Calculated properties

We ran PBEsol on Al4CdAsP3S (space group Pm, No. 6) and found that its cell volume per atom is 21.6 Å³/atom.
When the (100) surface of Pd7LaAs2 (space group I4/mmm, No. 139) (8.3 Å thin film) is calculated with r2SCAN, the work function φ is 4.07 eV.
We ran LDA on a substitutional indium impurity at the germanium site (6-fold site) in SrGe2O5 (space group C2/c, No. 15) (site fraction 1/8) and found that its total magnetization of the cell is 1 Bohr magnetons and its maximum spin magnetic moment on a single atom is 0.255 Bohr magnetons.
We ran PET-OMat-S (machine-learned potential) on a substitutional zirconium impurity at the tantalum site in Mo2TaTi (space group P4/mmm, No. 123) (site fraction 1/8) and found that its substitution energy E_sub is 0.68 eV.
We ran HSE06 on the (010) surface of Hg2MgSSe2 (space group Cmc2_1, No. 36) (7.3 Å thin film) and found that its surface formation energy is 0.25 J m⁻².
When neutral antisite silver on the zinc sublattice (next to 12 Zn) in Zn14AgHf (space group Amm2, No. 38) (periodic cell with 32 atoms) is calculated with r2SCAN+SOC, the DOS within ~0.4 eV of EF is 0.277 states/eV per atom.
We ran HSE06 on the (100) surface of alpha-Mg2C3 (15.8 Å thin film) and found that its conduction band minimum below the vacuum level is 3.06 eV.
We ran SevenNet-0 (machine-learned potential) on a neutral barium self-interstitial in Ta3Ba2NaO9 (space group P-3m1, No. 164) (30-atom supercell, referenced to the pure elements) and found that its E_f is 10.13 eV.